DFT results

According to r2SCAN+U+rVV10, TiK2Cl4F (P4/mmm) has an E_above_hull of 0.0 meV/atom and a density ρ of 2.32 g/cc.
At the r²SCAN level, PdP3O9 (P-1) shows an opposite-spin valence band edge below the VBM of 0.71 eV and an opposite-spin conduction band edge above the CBM of 0.28 eV.
At the r²SCAN level, RbV2IO8 (C2/m) shows an E_above_hull of 78 meV/atom, a cohesive energy E_c of 4.64 eV atom⁻¹, a density ρ of 3.51 g/cc and a SOC-corrected formation energy of -1.790 eV atom⁻¹.
At the r²SCAN level, Bi2Au9La (R-3m) shows a σ_abs/V for a small spherical nanoparticle in water at λ = 400–700 nm of 14 μm²/μm³ and a σ_abs/V for a small spherical nanoparticle in water at λ = 700–1350 nm of 4.9 μm²/μm³.
At the r²SCAN level, ZnMnCr (Imm2) shows a real part of the dielectric constant at a wavelength of 633 nm of 12 and an imaginary part of the dielectric function at 633 nm of 19.
According to r²SCAN, Sr4Ca3 (Immm) has an unscreened plasma frequency of 1.73 eV, a Fermi-surface rms average of v_F of 3.55 ×10⁵ m/s, a ρ_0 × λ of 69.7 ×10⁻¹⁶ Ω m², a minimum plasma frequency of 1.66 eV, a maximum plasma frequency of 1.76 eV and a resistivity–mean free path product along the best axis of 60.7 ×10⁻¹⁶ Ω m².
According to r²SCAN, VCrS4 (P-6m2) has a paramagnetic Curie–Weiss temperature of -416 K.
At the HSE06 level, C13H12ClNO3S (P-1) shows a calculated band gap E_g of 4.15 eV.
According to r²SCAN, Al3Zn7 (C2/m) has a worst-axis ρ_0λ of 7.45 ×10⁻¹⁶ Ω m².
At the r²SCAN level, La2PdZn5 (Cmcm) shows an occupation n_3d per Zn atom of 10 and an occupied Zn 3d band centre relative to E_F of -7.35 eV.
At the r2SCAN+rVV10 level, Rb3CaSn2Cl9 (P-3m1) shows an average Bader charge of Rb of 0.91 e, an average Bader charge of Ca of 1.57 e, an average Bader charge of Sn of 1.36 e and an average Bader charge of Cl of -0.78 e.
According to r²SCAN, Ni11Hf9 (I4/m) (remark: elastically unstable) has a density ρ of 12.2 g/cc.
According to r²SCAN, La2Au3Zn4In (P-4m2) has an unscreened plasma frequency of 4.62 eV, a Fermi-surface rms average of v_F of 5.22 ×10⁵ m/s, a ρ_0 × λ of 12.7 ×10⁻¹⁶ Ω m², a minimum plasma frequency of 3.01 eV, a maximum plasma frequency of 5.24 eV and a resistivity–mean free path product along the best axis of 9.85 ×10⁻¹⁶ Ω m².
At the r²SCAN level, SnRhBa (P213) shows an electronic density of states at the Fermi level N(E_F) of 0.80 per eV per atom.
At the r2SCAN+rVV10 level, C8H4Cl2CuN2S4 (C2/m) shows an occupation n_1s per H atom of 0.6, an occupied H 1s band centre relative to E_F of -7.48 eV, an occupation n_3p per S atom of 3.7, an occupied S 3p band centre relative to E_F of -4.91 eV, an occupation n_3p per Cl atom of 5.6 and an occupied Cl 3p band centre relative to E_F of -3.08 eV.
At the r2SCAN+rVV10 level, K3Ac2NpSe6 (C2/m) shows an electron m* (∥ b) of 0.54 m₀, an effective electron mass along a* of 0.78 m₀ and an electron effective mass along the c axis of 0.83 m₀.